Calculated properties

Compound  Symmetry  Case  Method  Remark  Result
Y₂Zn₂Cu  C2/m  -  r2SCAN-L  -  density of states within about 0.2 eV of the Fermi energy 0.730 states/eV per atom
Ta₅Pd  C2/m  -  GGA-PBEsol  -  density of states within about 0.2 eV of the Fermi energy 0.753 states/eV per atom
Pb₃HgTe₄  P4/mmm  -  GGA-PBEsol  doubtful: the average over energy may be far from the value at the Fermi level itself, and can even change the other way  density of states within about 0.2 eV of the Fermi energy 0.389 states/eV per atom
TaHf2S4Se2  P3m1  -  r2SCAN+D3(BJ)  -  density of states within about 0.2 eV of the Fermi energy 0.343 states/eV per atom
Li₂TcF₆  P-3m1  -  GGA-PBEsol  doubtful: the average over energy may be far from the value at the Fermi level itself, and can even change the other way  density of states within about 0.2 eV of the Fermi energy 1.768 states/eV per atom
LaMn₂Sn₂  I4/mmm  -  r²SCAN  not the ground state  density of states within about 0.2 eV of the Fermi energy 0.407 states/eV per atom; spin polarization near EF -44.56 %; largest local spin magnetic moment μ_spin 4.031 μ_B
Tl₂NbBr₂I₄  I4/mmm  keeping the Cs₂NbBr₂I₄ lattice  rVV10  -  density of states within about 0.2 eV of the Fermi energy 1.069 states/eV per atom
TaIn₂  P6₂22  keeping the TaSn₂ lattice  GGA-PBEsol  -  density of states within about 0.2 eV of the Fermi energy 0.729 states/eV per atom
CuAg₃Au₃In₃  P3m1  -  r²SCAN  -  density of states within about 0.2 eV of the Fermi energy 0.330 states/eV per atom
Au₅Zn₃  P4/mmm  external pressure of 10 GPa  HISS  -  density of states within about 0.2 eV of the Fermi energy 0.171 states/eV per atom
ZrFeSb  P6₃mc  -  LDA  -  density of states within about 0.2 eV of the Fermi energy 0.779 states/eV per atom; spin polarization near EF -70.54 %; largest local spin magnetic moment μ_spin 0.897 μ_B; MAE (positive for easy axis) -0.050 meV atom⁻¹; uniaxial magnetocrystalline anisotropy constant Ku (positive for easy axis) -0.446 MJ/m³; local orbital moment on the most magnetic species 0.050 μ_B
RuC  Immm  -  optB88-vdW  -  density of states within about 0.2 eV of the Fermi energy 0.511 states/eV per atom; ⟨vF⟩ 4.230 10⁵ m/s
CuZnInO₃  P3m1  -  v2-sregTM  -  density of states within about 0.2 eV of the Fermi energy 0.842 states/eV per atom
ZnSn₂Se₃  I4/mmm  -  GGA-PBEsol  -  density of states within about 0.2 eV of the Fermi energy 0.144 states/eV per atom; shear modulus (VRH average) 15.55 GPa; E_VRH 42.20 GPa; elastic constant C11 79.52 GPa; elastic constant C12 47.15 GPa; elastic constant C13 19.82 GPa
WSnS₄  Cm  -  TASK  -  density of states within about 0.2 eV of the Fermi energy 0.216 states/eV per atom
CsReCl6  R-3m  at 2 GPa  GGA-PBEsol  -  density of states within about 0.2 eV of the Fermi energy 0.521 states/eV per atom; spin polarization near EF 97.06 %; largest local spin magnetic moment μ_spin 1.083 μ_B
Ta2MoAs6  C222  -  r²SCAN  -  density of states within about 0.2 eV of the Fermi energy 0.426 states/eV per atom
TaNi₂B₄  Immm  external pressure of 3 GPa  r2SCAN+rVV10  -  density of states within about 0.2 eV of the Fermi energy 0.365 states/eV per atom
Ca₂SnN₂  C2/m  keeping the Ca₂FeN₂ lattice  MS0  doubtful: the average over energy may be far from the value at the Fermi level itself, and can even change the other way  density of states within about 0.2 eV of the Fermi energy 0.093 states/eV per atom
HfTi3P2  I4mm  -  HSE  -  density of states within about 0.2 eV of the Fermi energy 0.381 states/eV per atom; shear modulus (VRH average) 89.31 GPa; E_VRH 227.5 GPa; elastic constant C11 247.4 GPa; elastic constant C12 142.3 GPa; elastic constant C13 97.55 GPa
TiNbMn2  P4/mmm  on the lattice of HfNbMn2  MGGAC  doubtful  density of states within about 0.2 eV of the Fermi energy 0.632 states/eV per atom; ⟨vF⟩ 4.042 10⁵ m/s; spin polarization near EF -61.18 %; largest local spin magnetic moment μ_spin 1.049 μ_B
YRuPO  P4/nmm  +1% biaxial strain parallel to (001), zero out-of-plane strain  r²SCAN  -  density of states within about 0.2 eV of the Fermi energy 0.286 states/eV per atom; E_strain 3.630 meV atom⁻¹; average in-plane stress (tensile positive) 3.552 GPa
Ti₂CoVSi₂  R3m  -  GGA-PBEsol  -  density of states within about 0.2 eV of the Fermi energy 0.603 states/eV per atom; spin polarization near EF -3.95 %; shear modulus (VRH average) 75.19 GPa; E_VRH 194.6 GPa; elastic constant C11 283.7 GPa; elastic constant C12 132.7 GPa
Hf₄AuGeC₂  P-6m2  +3% biaxial strain parallel to (0001), zero out-of-plane strain  LDA  -  density of states within about 0.2 eV of the Fermi energy 0.475 states/eV per atom